Computed values

Crystal & System & Functional & Remark & non-dissociative adsorption energy (negative if bound) [eV] \\
\hline
a-SiO₂ with a surface OH coverage of 4.1 per nm² & pentakis(dimethylamido)tantalum adsorbed on a full inhibitor layer of bis(dimethylamino)dimethylsilane (bound by SiMe2(NMe2)2 + H* → SiC4H12N* + C2H7N; 2.1 per nm²), less one molecule per cell,, slab cell with a surface area of 1.45 nm² & r2SCAN+rVV10 & not checked against measurements; one patch of a glass that a learned potential made; the reference layer relaxed to a lower form; the slab has a lower form & -0.85 \\